Simulation summary

Compound & Symmetry & Theory & min. optical phonon freq. at Γ (imag. as negative) [cm^-1] \\
\hline
Zr$_3$Sr$_2$O$_8$ & C2/m, #12 & MACE-MPA-0+D3(BJ) (machine-learned potential) & 87.41 \\
Ta5WC6 & C2/m & DFT-PBEsol & 65.76 \\
Al$_2$InSc$_2$N$_5$ & Imm2, #44 & DFT-PBEsol & -65.97 \\
Ga$_4$YbMg & P$\bar{6}$m2, #187 & DFT-PBEsol & 105.5 \\
Zn$_3$ZrSc & Cmcm, #63 & DFT-PBEsol & 57.08 \\
In$_2$Pd$_7$Ba$_3$ & C2/m, #12 & PET-MAD-S 1.6 (machine-learned potential) & 42.05 \\
Cu$_2$RuHf$_3$ & P4/mmm, #123 & DFT-PBEsol & 66.23 \\
CoRh$_5$ & P$\bar{3}$m1, #164 & PET-OMat-S (machine-learned potential) & 70.26 \\
Rh$_4$Sc & I4/m, #87 & DFT-PBEsol & 145.0 \\
Ir2Co4Pt & Imm2 & PET-OMat-S (machine-learned potential) & 70.14 \\
MnYSiN & P4/nmm, #129 & MACE-MPA-0 (machine-learned potential) & 119.0 \\
Zn$_8$Cu & I4/mmm, #139 & DFT-PBEsol & 95.25 \\
Ga$_2$NiRh$_3$ & P$\bar{3}$m1, #164 & MACE-MPA-0 (machine-learned potential) & 112.3 \\
Ni$_4$Co$_3$Mo & I4/mmm, #139 & DFT-PBEsol & 149.7 \\
ScBi2AlO6 & P2_1/c & MACE-MPA-0 (machine-learned potential) & 19.25 \\
In$_2$TaTi$_3$ & P4/mmm, #123 & DFT-PBEsol & 95.10 \\
InVTiC & P6$_3$mc, #186 & MACE-MPA-0 (machine-learned potential) & 58.74 \\
Au2CuSn3 & C2/m & DFT-PBEsol & 34.45 \\
AgPdSc$_2$ & Fm$\bar{3}$m, #225 & AM05 & 85.13 \\
Y3CuZn2 & P4/mmm & PET-OMAD-S (machine-learned potential) & 73.74 \\
Sn$_2$CuAs$_3$ & Cc, #9 & MACE-MPA-0 (machine-learned potential) & 39.12 \\
Hg$_4$MgSTe$_4$ & I$\bar{4}$m2, #119 & DFT-PBEsol & 13.92 \\
PtCu2Al & I-4m2 & EAM (force field) & 128.5 \\
Zr$_3$Fe$_2$Si$_4$ & C2/m, #12 & SevenNet-0 (machine-learned potential) & 74.84 \\
ScZrRuGa & P4mm & DFT-PBEsol & 137.5 \\
MgSrBaAs$_2$ & Cmc2$_1$, #36 & PET-MAD-S 1.6 (machine-learned potential) & 64.24 \\
Mo2AlC & R3m & MACE-MPA-0 (machine-learned potential) & 124.2 \\
V$_3$SiC & Cmcm, #63 & PET-MAD-S 1.6 (machine-learned potential) & 179.9 \\
Ca6Sn2O & Fm-3m & DFT-PBEsol & 35.29 \\
AlNb$_4$B & P4/mcc, #124 & MACE-MPA-0 (machine-learned potential) & 46.43 \\
AlCuSeTe & Cc, #9 & MACE-MPA-0+D3(BJ) (machine-learned potential) & 53.93 \\
NbTa$_2$P & Cmcm, #63 & DFT-PBEsol & 83.08 \\